1. tetragonal Nb$_{14}$MoAl intermetallic (space group P4/mmm, tetragonal): DFT (r2SCAN) optical absorption per unit volume of a small spherical particle in water between 400 and 700 nm 13 μm²/μm³, optical absorption per unit volume of a small spherical particle in water between 700 and 1350 nm 3.1 μm²/μm³
2. La2NiAg (space group P21/m): DFT (r2SCAN) optical absorption per unit volume of a small spherical particle in water between 400 and 700 nm 21 μm²/μm³, optical absorption per unit volume of a small spherical particle in water between 700 and 1350 nm 6.0 μm²/μm³